| formula | symmetry | case | method | remark | result |
|---|---|---|---|---|---|
| clean Si(001)-(2×1) apart from the reaction site | - | reaction Al(CH3)2* → AlCH3* + CH3* (decomposition of an adsorbed fragment; the group's CH3 moves to a surface Si atom that is three or more bonds from its site, and its Al atom bonds to a surface Si atom that is two bonds from its site) at the two atoms of one dimer (Si-Al(CH3)2 and Si-CH3), 2.36 nm² surface cell | r2SCAN+rVV10 | the surface rearranged as it relaxed | d(C–Si) at the TS (bond formed) 2.33 angstrom; d(Al–Si) at the TS (bond formed) 3.97 angstrom; TS bond length of the Al–C bond that is cleaved 2.11 angstrom; lower limit of the transition-state imaginary frequency 244 cm-1 |
| the reaction Mo(C6H6)* → Mo* + C6H6* on Mo(111) | - | - | RPBE//rev-vdW-DF2 | this method puts whole depositions too far uphill | ΔrE for separately adsorbed species 0.84 eV |
| Ga/1T-ZrS2 monolayer with one upper-face S monovacancy (one Ga atom, no substrate) | - | - | RPBE on r2SCAN+rVV10 geometries | the same calculation in r2SCAN+rVV10 missed its lab check | transition-state energy for penetration relative to the free atom 0.48 eV; energy difference between the penetration transition state and an adatom on the pristine sheet, positive if the transition state is higher 2.55 eV |
| free pair of neutral zirconium and tin atoms | - | interaction energy as a fraction of the bare internuclear repulsion, lowest state identified | scalar-relativistic r2SCAN | not checked against measurements; r2SCAN's free Zr atom has a configuration that isn't the lowest in CCSD(T) | screening function χ at an internuclear separation of 1.8 Å 0.000538; screening function χ at an internuclear separation of 2 Å 0.000174; screening function χ at an internuclear separation of 2.2 Å -2.65e-05; screening function χ at an internuclear separation of 2.4 Å -0.000127 |
| gaseous gallium trifluoride (GaF3) | - | Ga atom (bonded to 3 F), isolated molecule | PBEsol ΔSCF on r2SCAN+rVV10 geometries | its lab check passed, but lacked some of these elements; its calibration, in a metal, may not carry over | Ga 2p3/2 binding energy (referenced to the vacuum level, calibrated to one measured line) 1126.89 eV |
| gaseous Ga(OH)3 | - | name: trihydroxogallium | binary-encounter-Bethe (BEB) theory on Hartree-Fock orbitals with an ωB97M-V threshold | not checked against measurements | total electron ionization cross section at 100 eV 7.93 Å²; total electron ionization cross section at 200 eV 7.01 Å²; total electron ionization cross section at 500 eV 4.59 Å²; total electron ionization cross section at 1000 eV 2.94 Å² |
| otherwise clean Si0.5Ge0.5(001)(2×1) of an unrelaxed epilayer lattice-locked to silicon, −2.0% biaxial strain | - | reaction PH* → P* + H* (decomposition of an adsorbed fragment; the group's H moves to a surface Si atom that is two bonds from its site) bridging the two atoms of one dimer (Si and Si), 2.36 nm² surface cell | transition-state theory on HSE06-D3(BJ)//r2SCAN+rVV10 | r2SCAN+rVV10 missed its lab check on barriers; one random arrangement of the alloy; the path was followed in a higher electronic state | log10(k/s⁻¹) at 400 °C 4.3; log10(k/s⁻¹) at 600 °C 6.3; log10(k/s⁻¹) at 800 °C 7.5; log10(k/s⁻¹) at 1000 °C 8.4 |
| hydrogenated amorphous silicon (a-Si:H) containing 10% hydrogen (H12Si108 supercell) | - | one HF molecule | transition-state theory on r2SCAN+rVV10 | not checked against measurements; a learned potential made the glass; for the intact gas, which may also react with the glass; uncertain by an order of magnitude or more; a real film may be far more permeable; in some cells a lower path may be missing, or another electronic state may be lower, or one of the path's saddles is unconfirmed, so the barrier may be too low | log10 of the permeability coefficient in mol/(m·s·Pa) at infinite dilution and 25 °C, median over 5 simulation cells -53.7; log10 of the permeability coefficient in mol/(m·s·Pa) at infinite dilution and 200 °C, median over 5 simulation cells -39.2; log10 of the permeability coefficient in mol/(m·s·Pa) at infinite dilution and 400 °C, median over 5 simulation cells -31.9 |
| gas-phase oxidative addition of Si2H6 to Ir(CH2CHCH2)(CO)3 to form Ir(CH2CHCH2)(SiH3)2(CO)3 | - | - | PW6B95-D3(BJ)//ωB97X-D3(BJ) | the same calculation in ωB97M-V missed its lab check on transition metals' reaction enthalpies | ΔHr(T = 298 K) -70.8 kJ mol⁻¹ |
| m-hafnium oxide | - | Ag interstitial, spin-polarized, total moment 0 μB at charge state +1 and 1 μB at charge state 0 | HISS | one charge is never the lowest (negative U); from an extrapolated curve; such barriers missed their lab check, and real ones can be far lower | classical electron trapping barrier from configuration-coordinate potential energy curves, defect charge +1 before capture 0.01 eV; Marcus barrier for electron capture in charge state +1 0.02 eV |
| reaction of adsorbed CH with adsorbed O to form adsorbed OH and adsorbed C on W(110) | - | - | harmonic transition-state theory on RPBE//rev-vdW-DF2 | - | log₁₀(k1/s⁻¹), forward step, per site with θ = 1 for each adsorbed reactant, T = 200 °C -10.8; log₁₀(k1/s⁻¹), forward step, per site with θ = 1 for each adsorbed reactant, T = 300 °C -6.6; log₁₀(k1/s⁻¹), forward step, per site with θ = 1 for each adsorbed reactant, T = 400 °C -3.7; log10 of the backward rate constant in site⁻¹ s⁻¹ at 300 °C and unit coverages 7.2 |
| amorphous InGaZnO4 | - | O atom (bonded to 2 In and 1 Ga; 2.73 Å from the defect) at interstitial H (charge -1; as H on metal; nearest metals In at 1.9 Å, In at 2.0 Å, Ga at 3.2 Å, Ga at 3.3 Å and Ga at 3.4 Å) | LAK on r2SCAN geometries | such values missed their lab check; a learned potential made the glass; usually not the lowest form at this charge; includes a lasting rearrangement of the glass | ¹⁷O QCC (C_Q) 5.51 MHz |
| amorphous In-Ga-O with In:Ga = 1:2 | - | O atom (bonded to 3 Ga; 3.46 Å from the defect) at interstitial H (charge -1; as H on metal; nearest metals In at 1.8 Å, Ga at 2.1 Å, Ga at 3.1 Å, Ga at 3.4 Å and Ga at 3.7 Å) | r2SCAN | such values missed their lab check; a learned potential made the glass; usually not the lowest form at this charge | ¹⁷O QCC (C_Q) 4.93 MHz; EFG asymmetry parameter η 0.54 |
| 12.3 B atoms per nm² between two hcp Ru(0001) crystals | - | lower layer first, close-packed rows parallel | r2SCAN | this method missed its lab check; an idealized interface; the parted faces rebuild | work of separation W_sep at the weakest plane 5.41 J/m2 |
| amorphous In-Ga-Zn oxide (In:Ga:Zn = 2:1:1) | - | O atom (bonded to 3 In and 1 Ga; 3.79 Å from the defect) at an O vacancy holding two H (charge +2; as one H on metal and a hydroxyl; the missing O was bonded to 3 In and 1 Zn; nearest metals Zn at 1.8 Å, In at 2.1 Å, In at 2.4 Å, In at 2.4 Å and Ga at 3.8 Å) | LAK on r2SCAN geometries | such values missed their lab check; a learned potential made the glass; the sign means little, as η is near 1 | ¹⁷O QCC (C_Q) 1.26 MHz |
| Si-terminated Mo3Si(110) slab with C substituted at one Si site 3.2 Å below the surface | - | structural relaxation displaces carbon from the site | rev-vdW-DF2 | - | h_C above the clean-surface top atomic plane -2.13 angstrom; C displacement from the ideal lattice site 1.16 angstrom; shortest C–Mo distance 1.95 angstrom; Bader net atomic charge Q(C) -1.12 e; largest shift in a host atom's position 0.34 angstrom |
| XeF2 on the Ge(100)-(2×1):H surface, one H on every dimer atom | - | molecular adsorbate, areal density 0.78 nm⁻² | ωB97M-V//r2SCAN+rVV10 | not checked against measurements; at best metastable, as a reacted form is lower in r2SCAN+rVV10 | energy of adsorption, negative when adsorption is favorable -0.32 eV |
| amorphous phase of In-Ga-Zn-O with 10:1:1 cation stoichiometry | - | O atom (bonded to 3 In; to 4 In without the defect; 3.74 Å from the defect) at interstitial H (charge +1; as a hydroxyl; nearest metals In at 2.6 Å, In at 2.6 Å, Ga at 2.7 Å, In at 3.1 Å and Zn at 3.2 Å) | HSE06 on r2SCAN geometries | such values missed their lab check; a learned potential made the glass; the sign means little, as η is near 1 | ¹⁷O QCC (C_Q) 4.80 MHz |
| Cu-for-Se substitution in a freestanding 2H-phase WSe2 monolayer | - | - | r2SCAN+rVV10 | a lower bound, as the guest's own compounds aren't counted; not checked against measurements | E^f(q = 0) at the W-rich limit, Cu chemical potential set by bulk fcc Cu 2.97 eV; E^f(q = 0) at the Se-rich limit, Cu chemical potential set by bulk fcc Cu 3.78 eV |
| silicon carbide | No. 186 | Tl on Si's site at the stacking fault (4,1) on (0001), 4H host, Zhdanov sequence running toward the Si-terminated surface, -1 charge state, energy zero at its bulk hexagonal site on the polar SF's lower-energy side | PBEsol on rescaled r2SCAN geometries (VASP) | not checked against measurements; uncertain by about 0.005 eV from the potential step across the fault | site energy ΔE in a cubic stacking environment, 0.3 Å from the centre of the planar defect towards the cation-terminated face 0.012 eV; relative energy of the site in a cubic-stacked layer 2.2 Å from the fault centre towards the anion-terminated face 0.083 eV; site energy at 2.8 Å from the fault center toward the cation face (hexagonal stacking) -0.070 eV |
| added hydrogen atom in amorphous W2N | - | avg. over cells, lowest-energy site occupancy 1/2, equilibrium with H2 (ideal gas) | RPBE on rescaled r2SCAN geometries | not checked against measurements; the glass itself settled at a site, which makes this unsure; a learned potential made the glass | decadic logarithm of the 25 °C gas pressure in bars 3.6; decadic logarithm of the 100 °C gas pressure in bars 4.2; decadic logarithm of the 400 °C gas pressure in bars 5.5 |
| hexagonal molybdenum ditelluride | - | P on the Te site | HSE06 | a further charge may be stable; not checked against measurements | max. stable charge state q 0.00 e; lowest stable net charge -1 e |
| α-Ga2O3 | R-3c | Al on Ga's site | r2SCAN with HSE06 band edges + a polaron self-interaction correction | the host's gap may be too narrow | (+/0) donor level above the valence band 0.75 eV; (+/0) donor level below the conduction band 3.89 eV |
| amorphous In-Zn-O with In:Zn = 1:2 | - | H atom (neighbours Zn at 1.71 Å (which has 4 O), Zn at 1.85 Å (3 O), In at 1.96 Å (4 O); nearest O at 2.42 and 2.52 Å) at an O vacancy holding two H (charge +1; as two H on metals; the missing O was bonded to 1 In and 3 Zn; nearest metals Zn at 1.7 Å, In at 1.9 Å, Zn at 2.2 Å, Zn at 2.7 Å and In at 3.2 Å) | HSE06 on r2SCAN geometries | a learned potential made the glass; this form is never the stable one in HSE06 | isotropic hyperfine constant A_iso of ¹H 437 MHz; smallest-magnitude principal value of the ¹H hyperfine tensor 435 MHz; principal ¹H hyperfine coupling constant of intermediate magnitude 436 MHz; ¹H hyperfine coupling tensor principal component (largest in magnitude) 438 MHz |
| θ-tantalum nitride | - | Ta vacancy complexed with Mn on the Ta site, ground-state configuration along the migration path | RPBE | not checked against measurements | lowest principal elastic dipole moment (positive sign: defect expands the lattice) -27.2 eV; middle principal value of the elastic dipole tensor Pij (positive = expands the crystal) -4.3 eV; elastic dipole tensor, max. principal value (> 0 for expansion) -2.5 eV |
| gaseous GeCpMe3 | - | name: (cyclopentadienyl)trimethylgermane | ωB97X-D3(BJ) | - | zero-point vibrational energy (ZPVE) 5.292 eV |
| α-cristobalite SiO2(101) slab bearing 4.9 single silanols (≡Si-OH) per square nanometer of surface | - | band of the Si-O stretch of OH bonded to Si (mixed with the motion of the slab's own bonds; the higher in wavenumber of 2 such; one mode per cell) at the reacting site after the step Hf-O-H* + ZrCl4 → Hf-O-ZrCl3* + HCl (earlier: HfCl4 binds at O-H and loses Cl as HCl, then H2O replaces the grafted group's Cl with OH, releasing HCl (three times)), cell area 1.6 nm² | PBEsol | not checked against measurements; the product may have lower forms | per-cell infrared absorption intensity for light polarized normal to the surface 17 km/mol |
| oxygen vacancy in amorphous In–Zn–O (In:Zn = 1:5) | - | - | HSE06 | a learned potential made the glass; probably too shallow; leaves out levels buried in the valence band; some of its traps are shallow in r2SCAN, and may ionise in a larger cell | standard deviation over sites of the occupied Kohn-Sham defect level, charge 0 0.38 eV |
| gas-phase dissociation AlMe3(NMe3) → AlMe3 + NMe3 | - | - | r2SCAN-D4//ωB97X-D3(BJ) | not checked against measurements | bond strength (BDE, 0 K) 1.16 eV |
| CH3C(N)NC(CH2)O adsorbed on the Cu(111) surface | - | - | optB88-vdW//rev-vdW-DF2 | the same calculation in rev-vdW-DF2 missed its lab check | formation energy w.r.t. CH4(g) + H2O(g) + NH3(g) + H2(g) 5.79 eV |
| reaction cod* + O* → cyclo[CCH2CH2CHCHCH2CH2CH]* + OH* on Rh(211) | - | cod: 1,5-cyclooctadiene | rev-vdW-DF2 | this method missed its lab check | Ea relative to separately adsorbed reactants 1.13 eV |
| interstitial hydrogen in amorphous indium gallium zinc oxide (In:Ga:Zn = 1:1:2) | - | number of atoms: 162, sample index: 5 | r2SCAN | a learned potential made the glass; not checked against measurements; the RPA puts such levels lower in energy | thermodynamic transition level (+1/-1) below EC (most favorable site per charge state, only hydride configurations at q = -1) -1.10 eV |